Simulation summary

Crystal	Space group	Case	Method	Remark	Result
BeTl₂SiTe₄	-	(100)-cut slab, slab thickness of about 8 Å, surface indexed in the ordered cell	GGA-PBEsol	-	lattice constant a 6.485 Å; lattice constant b 8.331 Å; mean distance to the nearest neighbour 2.675 Å; height between the outermost atoms 6.828 Å
B19 TiPd	Pmma, #51	-	r²SCAN+SOC	-	density of states within about 0.4 eV of the Fermi level 1.075 states/eV per atom
Fe3As	P63/mmc	(10-10) surface, 13.0 Å film	HSE03	doubtful: it includes the strain energy of another functional's geometry	surface energy 0.6 J/m2
PtPd3Te8	C2/m	Br substituting for Te (site 2 of 3), 1 in 24	r2SCAN meta-GGA	-	lattice constant a 10.62 Å; lattice constant b 8.112 Å; lattice constant c 8.784 Å; mean distance from the doped site to its 3 nearest neighbours 2.781 Å; change in volume per atom 0.425 %
Zr₂MoRh	P4/mmm, #123	neutral molybdenum vacancy (V_Mo), pure-element reservoirs, 32-atom supercell	r2SCAN meta-GGA	-	formation energy 1.8 eV
ordered LaAgSi₀.₅Sn₀.₅	P3m1, #156	neutral interstitial nitrogen (Nᵢ), 24 atoms per supercell	HSE06 hybrid DFT	-	density of states within about 0.4 eV of the Fermi level 0.233 states/eV per atom
PdAu3In	C2/c	Cd substituting for In, 1 in 6	HSE06 hybrid DFT	-	density of states within about 0.4 eV of the Fermi level 0.236 states/eV per atom
ordered K₀.₅Na₀.₅LaSn₂O₆	I4/mmm, #139	-	r2SCAN meta-GGA	-	electron effective mass 0.24 m_e